Simulation summary

We ran r²SCAN on CeIr2B2C in I4/mmm (remark: metallic, and in good metals electrons carry most of the heat) and found that its B/G ratio is 3.00, its speed of sound (longitudinal) is 5.32 km s⁻¹, its transverse speed of sound is 2.56 km s⁻¹, its average acoustic velocity is 2.87 km s⁻¹, its characteristic Debye temperature Θ is 367 K and its minimum lattice thermal conductivity is 1.1 W/(m K).